## Nb3AlC (Cmcm), (010) surface
RPBE results
energy of adsorption of CO (GGA-RPBE): -2.40 eV

## tungsten hemiboride (001) surface (I4/mcm)
RPBE results
energy of adsorption of CO (GGA-RPBE): -2.06 eV
energy of adsorption of COOH (GGA-RPBE): -1.78 eV
RPBE adsorption energy difference (CO minus COOH): -0.28 eV

## Ru$_{3}$Si$_{2}$W (103) surface (P4/mmm)
RPBE results
energy of adsorption of CO (GGA-RPBE): -1.653 eV

## CuSnPSe (R3m), (0001) surface
RPBE results
remark: relaxed again to a volume 8% larger than its try's
energy of adsorption of CO (GGA-RPBE): -0.51 eV
energy of adsorption of COOH (GGA-RPBE): 0.42 eV
RPBE adsorption energy difference (CO minus COOH): -0.93 eV